With PBE, we obtain for CaBrCl (space group P2$_{1}$/c) a calculated least direct gap of 5.20 eV.
With HSE06, we obtain for CaBr$_{4}$ (space group R$\bar{3}$m) a calculated least direct gap of 2.80 eV.
Calculations on BaCdSbF (space group P4/nmm) with HSE06 yield a calculated least direct gap of 0.87 eV.
With r2SCAN, we obtain for Cs3Au3Sb2 (space group R-3m) a calculated least direct gap of 1.58 eV.
With r²SCAN+rVV10, we obtain for BaCo$_{2}$Se$_{3}$ (space group Cmcm) a calculated least direct gap of 0.45 eV.
Calculations on BaLaAgS$_{3}$ (space group Cmcm) with HSE06 yield a calculated least direct gap of 2.95 eV.
Calculations on SrGaSiH (space group P3m1) with r²SCANh yield a calculated least direct gap of 1.86 eV, a density of 4.14 g/cm³ and an energy above competing phases of -19 meV/atom.
With r2SCAN, we obtain for KCuPdSe$_{5}$ (space group P2$_{1}$/m) a calculated least direct gap of 1.23 eV.
Calculations on LiLuOF$_{2}$ (space group P2$_{1}$/m) with HSE06 yield a calculated least direct gap of 6.53 eV.
Calculations on Cs$_{4}$Si$_{5}$ (space group I4) with HSE06 yield a calculated least direct gap of 1.64 eV.
With r²SCAN+rVV10, we obtain for KH3PO4Cl (space group P3) a calculated least direct gap of 6.49 eV.
Calculations on Cs$_{2}$Ag$_{2}$TiTe$_{4}$ (space group C222) with HSE06 yield a calculated least direct gap of 1.97 eV.
Calculations on CaB$_{2}$C$_{2}$ (space group I4/mcm) with r2SCAN yield a calculated least direct gap of 1.04 eV.
With HSE06, we obtain for RbAg$_{2}$F$_{7}$ (space group Pnma) a calculated least direct gap of 2.52 eV.
Calculations on CsLuF$_{4}$ (space group P6$_{3}$/mmc) with HSE06 yield a calculated least direct gap of 8.64 eV and a density of 5.89 g/cm³.
With r²SCANh, we obtain for orthorhombic KMnO2 (space group Pmmn) a calculated least direct gap of 3.48 eV and a density of 4.01 g/cm³.